Calculated properties

Ge3Te2Se [P3m1], at 300 K by r2SCAN+rVV10 => lattice contribution to the thermal conductivity 2.0 W/(m·K), κ_L (isotopically pure) 2.0 W/(m·K), lattice thermal conductivity including grain-boundary scattering (100 nm grains) 1.7 W/(m·K), lattice thermal diffusivity 1.3 mm²/s, volumetric specific heat at constant volume 1.58 MJ/(m³ K), heat-capacity-weighted anharmonic phonon linewidth as a percentage of frequency 2.8